First-principles data

DFT (r2SCAN) predicts that a freestanding sheet of Pb2SeSO6 (remark: doubtful) has a VBM depth below vacuum of 6.0 eV.

DFT (PBEsol) gives VCoSi in Pnma a DOS within ~0.4 eV of E_F of 0.745 states/eV per atom.

DFT (r2SCAN) gives the alpha-Ga2O3(0001) surface (6.7 Å thick film) an E_surf of 1.2 J m⁻².

DFT (r2SCAN) gives the TaMoCN(11-20) surface in P-6m2 (9.0 Å thick film) a DOS within ~0.2 eV of E_F of 0.484 states/eV per atom.